Computed values

With HSE06@PBE, we obtain for an atomically thin sheet of Hf2ZrS4Se2 (+3.2% uniaxial strain along a shortest lattice vector, other dimensions held) an ionization potential of 6.69 eV.
With DFT (PBE), we obtain for an atomically thin sheet of ordered Sn0.5Ge0.5Sb2Te4 an ionization potential of 4.76 eV.